Simulation summary

- BaAu2Sb2 (P21/m, no. 11), (1 1 -1) surface plane: r2SCAN+rVV10 γ_surf 0.69 J m⁻²
- PbSnTe2 (P4/mmm, no. 123), (0 0 1) surface plane: r2SCAN+rVV10 (remark: perhaps lowered by a distortion) γ_surf 0.42 J m⁻²
- Cd2InBi5 (Cm, no. 8), (1 0 -1) surface plane: RPBE (remark: perhaps lowered by a distortion) γ_surf 0.12 J m⁻²
- RaZrO3 (Pm-3m), (211) surface: DFT-r2SCAN γ_surf 1.32 J m⁻²
- copper germanide (Pm-3m, no. 221), (2 1 1) surface plane: DFT-r2SCAN γ_surf 1.21 J m⁻²
- AgIn2I3 (Pnma), (101) surface: DFT-r2SCAN γ_surf 0.13 J m⁻²
- Sn3Si (P-4m2, no. 115), (1 0 3) surface plane: r2SCAN+rVV10 γ_surf 0.83 J m⁻²
- Sr3Ga2O6 (P1, no. 1), (0 1 0) surface plane: r2SCAN+rVV10 (remark: may be polar) γ_surf 1.24 J m⁻²
- CaHgO2 (R-3m, no. 166), (01-12) surface plane: r2SCAN+rVV10 (remark: may be polar) γ_surf 2.06 J m⁻²
- Sc2GeTe4 (C2/m, no. 12), (1 0 0) surface plane: DFT-r2SCAN (remark: may be polar) γ_surf 0.51 J m⁻²
- AuSi15B8P8 (C2), (221) surface: DFT-r2SCAN γ_surf 1.54 J m⁻²
- yttrium nickelate (Pnma, no. 62), (1 0 0) surface plane: DFT-r2SCAN γ_surf 1.59 J m⁻²
- CaCu2Si (P63/mmc, no. 194), (10-13) surface plane: DFT-r2SCAN γ_surf 1.15 J m⁻²
- Ir5ZnGa4 (P4/mmm), (110) surface: DFT-r2SCAN γ_surf 1.60 J m⁻²
- TaSe3 (P21/m), (100) surface: r2SCAN+rVV10 γ_surf 0.32 J m⁻²
- Bi3Ta12SbO36 (Cm, no. 8), (1 1 0) surface plane: DFT-r2SCAN γ_surf 1.03 J m⁻²
- Pb3ZrTi2O9 (Pmm2, no. 25), (0 0 1) surface plane: DFT-r2SCAN (remark: may be polar) γ_surf 1.38 J m⁻²
- ZrTa3N6 (P21/m, no. 11), (1 0 -2) surface plane: DFT-r2SCAN γ_surf 1.49 J m⁻²
- MoZn7 (Fm-3m, no. 225), (1 0 0) surface plane: DFT-r2SCAN γ_surf 1.24 J m⁻²
- Ti3Pd7 (C2/m, no. 12), (1 1 0) surface plane: DFT-r2SCAN γ_surf 1.96 J m⁻²
- Ag26CrF27 (Fm-3m, no. 225), (1 1 1) surface plane: DFT-r2SCAN (remark: perhaps lowered by a distortion) γ_surf 0.48 J m⁻²
- CaCuBi (P63/mmc, no. 194), (11-24) surface plane: DFT-r2SCAN γ_surf 0.66 J m⁻²
- Ca24ZrTi3O32 (Pm-3m, no. 221), (1 0 0) surface plane: DFT-r2SCAN γ_surf 0.75 J m⁻²
- Ti5Si3B (P63/mcm), (11-22) surface: DFT-r2SCAN γ_surf 2.27 J m⁻²